DFT results

| compound | case | functional | result |
|---|---|---|---|
| second saddle point on the aqueous HO2⁻ oxidation pathway of the Si-Ge bond of SiH2(GeH3)-GeH3, a cluster model of SiGe | 1 further explicit water, etchant at 1 mol/L, multistep oxidation; at this point: Ge-O forms, Si-Ge breaks and O-O breaks | ωB97M-V/SMD//B3LYP-D4 | Si–Ge(leaving group) Wiberg bond index 0.57; central Si atomic charge (IAO) 0.66 e; q_IAO(leaving Ge) 0.06 e |
| first intermediate in the aqueous oxidation of the Si-Ge bond of SiH(OH)2-GeH3 (a cluster model of SiGe) by H2O2 with HCl | 3 further explicit waters, etchant at 1 mol/L, its parts already together, multistep oxidation; at this point: adduct | ωB97M-V/SMD//B3LYP-D4 | Si–Ge(leaving group) Wiberg bond index 0.91; central Si atomic charge (IAO) 1.21 e; q_IAO(leaving Ge) 0.16 e |
| TS1 for Si-Ge cleavage of SiH(GeH3)(OH)-GeH3 (SiGe cluster model) by HF + H3O⁺ in aqueous solution | 3 further explicit waters, etchant at 1 mol/L, its parts already together, associative path; at this point: Si-F forms and 2 H transfers | ωB97M-V/SMD//B3LYP-D4 | Si–Ge(leaving group) Wiberg bond index 0.97; central Si atomic charge (IAO) 0.67 e; q_IAO(leaving Ge) 0.23 e; Si-F WBO (bond being formed) 0.16 |
| first intermediate for Si-Ge bond breaking with aqueous OH⁻ as the etching species (SiGe represented by the Si(OH)2F-GeH3 cluster) | 3 further explicit waters, etchant at 1 mol/L, associative path; at this point: adduct | ωB97M-V/SMD//B3LYP-D4 | Si–Ge(leaving group) Wiberg bond index 0.83; central Si atomic charge (IAO) 1.60 e; q_IAO(leaving Ge) 0.08 e |
| first transition state for Si–Ge bond cleavage in SiH2(GeH3)-GeH3 (SiGe cluster model) by HF in water | 4 further explicit waters, etchant at 1 mol/L, associative path; at this point: Si-F forms and 2 H transfers | ωB97M-V/SMD//B3LYP-D4 | Si–Ge(leaving group) Wiberg bond index 0.84; central Si atomic charge (IAO) 0.50 e; q_IAO(leaving Ge) 0.07 e; Si-F WBO (bond being formed) 0.21 |
| the first intermediate in the aqueous cleavage of the Si-Ge bond of SiH2(GeH3)-GeH3 (a cluster model of SiGe) by OH⁻ | 1 further explicit water, etchant at 1 mol/L, associative path; at this point: adduct | ωB97M-V/SMD//B3LYP-D4 | Si–Ge(leaving group) Wiberg bond index 0.36; central Si atomic charge (IAO) 0.77 e; q_IAO(leaving Ge) -0.25 e; Si–O Wiberg index for the newly created bond 0.57 |
| intermediate in the aqueous oxidation of the Si-Ge bond of SiH3-GeH3 (a cluster model of SiGe) by H2O2 with HF | 3 further explicit waters, etchant at 1 mol/L, its parts already together, multistep oxidation; at this point: adduct | ωB97M-V/SMD//B3LYP-D4 | Si–Ge(leaving group) Wiberg bond index 0.78; central Si atomic charge (IAO) 0.67 e; q_IAO(leaving Ge) 0.03 e; Si–O Wiberg index for the newly created bond 0.35 |
| the first intermediate in the aqueous cleavage of the Si-Ge bond of SiF3-Ge(SiH3)3 (a cluster model of SiGe) by OH⁻ | 3 further explicit waters, etchant at 1 mol/L, associative path; at this point: adduct | ωB97M-V/SMD//B3LYP-D4 | Si–Ge(leaving group) Wiberg bond index 0.81; central Si atomic charge (IAO) 1.73 e; q_IAO(leaving Ge) -0.40 e; Si–O Wiberg index for the newly created bond 0.71 |